First-principles data

1. La2ZrO5 (Pnma): r2SCAN meta-GGA band center of the strongest IR absorption 295 cm⁻¹, band strength A of the most intense IR absorption 1489 km/mol, total infrared intensity 8736 km/mol, max. polar LO freq. 666 cm⁻¹
2. Pt2In2O7 (Fd-3m): r2SCAN meta-GGA band center of the strongest IR absorption 678 cm⁻¹, band strength A of the most intense IR absorption 2621 km/mol, total infrared intensity 5283 km/mol, max. polar LO freq. 723 cm⁻¹
3. Sr3Te2S (No. 164): r2SCAN+rVV10 and r2SCAN band center of the strongest IR absorption 164 cm⁻¹, band strength A of the most intense IR absorption 601 km/mol, total infrared intensity 1403 km/mol, max. polar LO freq. 241 cm⁻¹
4. VHfO4 (No. 12): r2SCAN+U and HSE06 band center of the strongest IR absorption 410 cm⁻¹, band strength A of the most intense IR absorption 1656 km/mol, total infrared intensity 7786 km/mol, max. polar LO freq. 1029 cm⁻¹
5. SnSc2Ag2S6 (No. 12): r2SCAN meta-GGA band center of the strongest IR absorption 206 cm⁻¹, band strength A of the most intense IR absorption 2091 km/mol, total infrared intensity 5916 km/mol, max. polar LO freq. 364 cm⁻¹
6. magnesium nitrate (Mg(NO3)2) (No. 205): r2SCAN meta-GGA band center of the strongest IR absorption 1413 cm⁻¹, band strength A of the most intense IR absorption 3894 km/mol, total infrared intensity 5035 km/mol, max. polar LO freq. 1511 cm⁻¹
7. In(TeO3)Cl (P21/c): r2SCAN+rVV10 and r2SCAN band center of the strongest IR absorption 658 cm⁻¹, band strength A of the most intense IR absorption 676 km/mol, total infrared intensity 3906 km/mol, max. polar LO freq. 803 cm⁻¹
8. TiCr3Mg2S8 (No. 166): r2SCAN and HSE06 band center of the strongest IR absorption 292 cm⁻¹, band strength A of the most intense IR absorption 1523 km/mol, total infrared intensity 5487 km/mol, max. polar LO freq. 415 cm⁻¹
9. potassium chromium disulfide (KCrS2) (No. 166): r2SCAN and HSE06 band center of the strongest IR absorption 290 cm⁻¹, band strength A of the most intense IR absorption 914 km/mol, total infrared intensity 1130 km/mol, max. polar LO freq. 356 cm⁻¹
10. beta-niobium oxynitride: r2SCAN meta-GGA band center of the strongest IR absorption 431 cm⁻¹, band strength A of the most intense IR absorption 1270 km/mol, total infrared intensity 6417 km/mol, max. polar LO freq. 805 cm⁻¹
11. Ga2Zn3Se6 (No. 146): r2SCAN meta-GGA band center of the strongest IR absorption 236 cm⁻¹, band strength A of the most intense IR absorption 523 km/mol, total infrared intensity 1982 km/mol, max. polar LO freq. 271 cm⁻¹
12. Ni9ZnO10 (No. 2): r2SCAN+U and HSE06 band center of the strongest IR absorption 369 cm⁻¹, band strength A of the most intense IR absorption 3159 km/mol, total infrared intensity 11274 km/mol, max. polar LO freq. 591 cm⁻¹
13. CaFeSbO5 (C2/c): r2SCAN+U and HSE06 band center of the strongest IR absorption 694 cm⁻¹, band strength A of the most intense IR absorption 1039 km/mol, total infrared intensity 6092 km/mol, max. polar LO freq. 812 cm⁻¹
14. MnCuSr3O6 (No. 15): r2SCAN+U and HSE06 band center of the strongest IR absorption 417 cm⁻¹, band strength A of the most intense IR absorption 1355 km/mol, total infrared intensity 7552 km/mol, max. polar LO freq. 638 cm⁻¹
15. Sr2CaAs2 (Ibam): r2SCAN+rVV10 and r2SCAN band center of the strongest IR absorption 141 cm⁻¹, band strength A of the most intense IR absorption 281 km/mol, total infrared intensity 1281 km/mol, max. polar LO freq. 262 cm⁻¹
16. PbCl2-type BaBrCl (Pnma): r2SCAN+rVV10 and r2SCAN band center of the strongest IR absorption 110 cm⁻¹, band strength A of the most intense IR absorption 85.6 km/mol, total infrared intensity 358 km/mol, max. polar LO freq. 189 cm⁻¹
17. GeAsP (No. 5): r2SCAN+rVV10 and r2SCAN band center of the strongest IR absorption 346 cm⁻¹, band strength A of the most intense IR absorption 63.0 km/mol, total infrared intensity 239 km/mol, max. polar LO freq. 384 cm⁻¹
18. PdNiF6 (No. 148): r2SCAN+U and HSE06 band center of the strongest IR absorption 577 cm⁻¹, band strength A of the most intense IR absorption 999 km/mol, total infrared intensity 1920 km/mol, max. polar LO freq. 652 cm⁻¹
19. SrCaC2O6 (No. 26): r2SCAN meta-GGA band center of the strongest IR absorption 1372 cm⁻¹, band strength A of the most intense IR absorption 2464 km/mol, total infrared intensity 7116 km/mol, max. polar LO freq. 1610 cm⁻¹
20. NbCaF6 (No. 2): r2SCAN and HSE06 band center of the strongest IR absorption 524 cm⁻¹, band strength A of the most intense IR absorption 798 km/mol, total infrared intensity 3055 km/mol, max. polar LO freq. 656 cm⁻¹
21. Ba2NbWO6 (Fm-3m): r2SCAN+U and HSE06 band center of the strongest IR absorption 526 cm⁻¹, band strength A of the most intense IR absorption 6777 km/mol, total infrared intensity 13806 km/mol, max. polar LO freq. 640 cm⁻¹
22. C6H4Cl2N2NiS (No. 51): r2SCAN+rVV10 and HSE06 band center of the strongest IR absorption 218 cm⁻¹, band strength A of the most intense IR absorption 199 km/mol, total infrared intensity 1028 km/mol, max. polar LO freq. 3228 cm⁻¹
23. MgSr2TeO6 (No. 12): r2SCAN meta-GGA band center of the strongest IR absorption 318 cm⁻¹, band strength A of the most intense IR absorption 802 km/mol, total infrared intensity 6303 km/mol, max. polar LO freq. 774 cm⁻¹
24. CdI2-type titanium dichloride: r2SCAN+U+rVV10 and HSE06 band center of the strongest IR absorption 273 cm⁻¹, band strength A of the most intense IR absorption 298 km/mol, total infrared intensity 356 km/mol, max. polar LO freq. 322 cm⁻¹
25. KSmP4O12 (C2/c): r2SCAN meta-GGA band center of the strongest IR absorption 986 cm⁻¹, band strength A of the most intense IR absorption 2117 km/mol, total infrared intensity 12924 km/mol, max. polar LO freq. 1353 cm⁻¹
26. Tm3PrS6 (No. 11): r2SCAN meta-GGA band center of the strongest IR absorption 189 cm⁻¹, band strength A of the most intense IR absorption 1194 km/mol, total infrared intensity 4809 km/mol, max. polar LO freq. 352 cm⁻¹
27. In2Sn2O7 (Fd-3m): r2SCAN meta-GGA band center of the strongest IR absorption 359 cm⁻¹, band strength A of the most intense IR absorption 3844 km/mol, total infrared intensity 7816 km/mol, max. polar LO freq. 716 cm⁻¹
28. K4CdBr6 (R-3c): r2SCAN+rVV10 and r2SCAN band center of the strongest IR absorption 101 cm⁻¹, band strength A of the most intense IR absorption 222 km/mol, total infrared intensity 881 km/mol, max. polar LO freq. 183 cm⁻¹
29. ZnMgSi2P4 (No. 82): r2SCAN meta-GGA band center of the strongest IR absorption 481 cm⁻¹, band strength A of the most intense IR absorption 1450 km/mol, total infrared intensity 3284 km/mol, max. polar LO freq. 512 cm⁻¹
30. calcium aluminum pentahydride (CaAlH5) (No. 14): r2SCAN meta-GGA band center of the strongest IR absorption 845 cm⁻¹, band strength A of the most intense IR absorption 2055 km/mol, total infrared intensity 14009 km/mol, max. polar LO freq. 1804 cm⁻¹
31. Sm2CoS2O14Te2 (No. 2): r2SCAN+U and HSE06 band center of the strongest IR absorption 1165 cm⁻¹, band strength A of the most intense IR absorption 2292 km/mol, total infrared intensity 14328 km/mol, max. polar LO freq. 1228 cm⁻¹
32. defect chalcopyrite zinc gallium selenide: r2SCAN meta-GGA band center of the strongest IR absorption 234 cm⁻¹, band strength A of the most intense IR absorption 430 km/mol, total infrared intensity 1348 km/mol, max. polar LO freq. 273 cm⁻¹